crystal & space group & theory & remark & alloy formation enthalpy from the Pmmm parent compounds Ta$_4$Mo$_3$Ir and Ta$_4$Re$_3$Ir [meV per atom] \\
\hline
IrMo$_2$ReTa$_4$ & Pmmm, #47 & HSE06 & doubtful: the cell and its end members may not have kept one structure & -55.68 \\